| Crystal | Space group | System | experiment | Functional | Remark | Result |
|---|---|---|---|---|---|---|
| BaCa2Br6 | #162 | +2.4% [0001] uniaxial strain | - | TPSS | - | theoretical Eg (direct) 5.162 eV |
| K3HF2 | Immm | - | - | DFT-HSE06 | - | theoretical Eg (direct) 5.979 eV; directionally averaged hole effective mass (harmonic mean) 2.350 m_e |
| CsAgSn2O3 | C2 | - | - | rev-vdW-DF2 | - | theoretical Eg (direct) 1.215 eV |
| strontium metatantalate | #162 | - | SrTa2O6 (orthorhombic, Pnma): band gap = 4.4 eV | WC | - | theoretical Eg (direct) 4.395 eV |
| Ga3AlAs3Sb | Amm2 | - | - | r2SCAN0 | doubtful: differences from other cells or methods may come from unequal k-meshes, smearings or other settings | theoretical Eg (direct) 1.902 eV |
| BiSbTe2Br2 | Pm | on the lattice of BiSbTe2I2 | - | PBEsol+D3(BJ) | - | theoretical Eg (direct) 1.117 eV |
| CdHgSeTe | Pm | -1.6% uniaxial strain along [001] | - | DFT-HSE06 | - | theoretical Eg (direct) 0.469 eV; elastic strain energy 1.186 meV atom⁻¹; uniaxial stress (tension positive) -0.747 GPa |
| CsZn2BO3Cl2 | R32 | - | - | DFT-HSE06 | - | theoretical Eg (direct) 5.956 eV |